HgCrO4 [Pmn2_1] by G0W0 from r²SCAN (with r²SCAN's spin-orbit coupling added) → theoretical minimum direct band gap (G0W0+SOC) 3.76 eV, theoretical direct QP gap minus fundamental QP gap (G_0W_0, SOC included) 0.18 eV
CaTi3N4 [R-3m] by PBEsol, fully quasi-harmonic → mean linear thermal expansion coefficient at 300 K (full QHA, PBEsol) 9.1 ×10⁻⁶ K⁻¹
PbUO2F4 [C2/m] by r2SCAN → average volume per atom 16.9 Å3/atom
LaSn2 [Cmmm] by r2SCAN → phonon-limited resistivity at 300 K along the most conductive direction (r2SCAN) 28.52 micro-ohm cm, maximum-to-minimum directional resistivity ratio from the r²SCAN functional 1.98, electrical resistivity due to phonon scattering at 77 K, calculated with Ziman's formula and the r2SCAN functional 8.17 micro-ohm cm, phonon-limited temperature coefficient of resistivity α (r2SCAN, 300 K) 0.342 % per K, electron transport lifetime τ_tr at 300 K (Drude model, r2SCAN) 7.5 fs, intraband plasma energy at the r2SCAN level 4.15 eV
Hg(SeCN)2 [P21/c] by r²SCAN+D4 → net spin moment 0.00 μ_B/atom
BaIn2 [Imma] by r2SCAN → phonon-limited resistivity at 300 K along the most conductive direction (r2SCAN) 30.07 micro-ohm cm, maximum-to-minimum directional resistivity ratio from the r²SCAN functional 2.26, resistivity due to phonon scattering at 77 K, calculated with Ziman's formula 9.42 micro-ohm cm, phonon-limited temperature coefficient of resistivity α (r2SCAN, 300 K) 0.34 % per K, electron transport lifetime τ_tr at 300 K (Drude model, r2SCAN) 23.0 fs, intraband plasma energy at the r2SCAN level 2.19 eV
YZrBi [I4/mmm] by PBE → ρ 8.08 g/cm3, ΔE vs. competing phases 31 meV atom⁻¹, energy of cohesion 4.89 eV atom⁻¹, density of states at the Fermi level 1.10 per eV per atom
CsVWO6 [Ima2] by r2SCAN (remark: without LO-TO splitting) → highest phonon wavenumber at q = 0 (without LO–TO splitting) 970 cm⁻¹
ZnBeGeO4 [Pnma] by r2SCAN → theoretical E_g^dir 3.36 eV
Cs2Ag3BH4 [P3m1] by r²SCAN+rVV10 → E_form -0.24 eV atom⁻¹
PtCd2 [P4/mmm] by r2SCAN → net spin moment 0.00 μ_B/atom
RbYO2 [P6_3/mmc] by a fit to the RPA's screening (on r²SCAN's bands) → reciprocal screening length 1.40 Å⁻¹